Simulation summary

Crystal; Case; Method; Remark; Initial-state In 1s binding energy relative to the average for indium in the defect-free film [eV]; Initial-state In 1s core-level binding energy shift relative to the same atom in the defect-free structure [eV]
amorphous InGaZnO4 quenched at 270 K/ps; "In atom (bonded to 5 O; 3.67 Å from the defect) at interstitial H (charge -1; as H on metal; nearest metals Zn at 1.7 Å, In at 1.8 Å, Zn at 2.9 Å, Ga at 3.2 Å and In at 3.4 Å)"; r2SCAN meta-GGA; "not checked against measurements; a learned potential made the glass; usually not the lowest form at this charge; includes a lasting rearrangement of the glass; without the cell's charged background, about 0.2 eV higher per unit of positive charge; with the core hole its sign may differ"; -0.12; -0.31